Simulation summary

Sc3RhGa3Si2 [P-62m] by PET-OMat-S (machine-learned potential) -> E_f -0.8 eV/atom
Pt8In [I4/mmm] by SevenNet-0 (machine-learned potential) -> E_f -0.1 eV/atom